Simulation summary

- vitreous Y₂O₃, reaction Y-O + HBr → Y-Br + H-O of one molecule with one Y-O bond, mean value for 3 representative bonds: r²SCAN+rVV10 (remark: this method missed its lab check on reaction energies; a learned potential made the glass; the search is unsure in glasses with a metal; at some sites the attacked bond doesn't fully break) net reaction energy E_rxn (reference: molecule in vacuum and empty glass matrix, negative values favorable) -0.34 eV